We ran DFT-PBEsol on Ag2PdSn [Amm2, no. 38] and found that its formation enthalpy is 0.0 eV per atom.